First-principles data

Compound	Space group	Case	measured	Method	Computed lowest direct band-gap energy E_dir [eV]
rock salt zinc monoxide	Fm-3m	-	ZnO (P63mc): band gap = 3.4 eV (298 K)	GLLB-SC	3.448
Y2SiWO8	I-4	-	-	GGA-PBE	3.074
MgFe2O4	I41/amd	-2.4% uniaxial strain along [100]	-	SCAN	0.717
cubic BaSrHfSnO6	F-43m	-	-	GGA-PBE	3.465